Computed values

Task: estimate the r2SCAN+rVV10 result for In2Bi3Sb [P-6m2] (remark: doubtful: the cell and its end members may not have kept one structure).
Answer: excess enthalpy over a mechanical mixture of P6/mmm InBi2 and P6/mmm InSb2 1.292 meV atom⁻¹